Simulation summary

Within r2SCAN+rVV10, the reaction Et* + H* → C2H6 (ligand's removal by adsorbed hydrogen; following C2H6 → Et* + H*) on unpassivated Cu(111) surface (0.88 nm² slab cell) is found to have a TS distance between the H and C atoms that become bonded of 1.77 Å, a TS bond length r(H–Cu), shortest of 3 bonds broken in the reaction of 1.82 Å, a length of the longest of 3 scissile H–Cu bonds in the TS geometry of 3.19 Å, a TS bond length r(C–Cu), shortest of 3 bonds broken in the reaction of 2.15 Å, a length of the longest of 3 scissile C–Cu bonds in the TS geometry of 3.57 Å and a lower bound on the imaginary frequency of the transition state of 807 cm-1.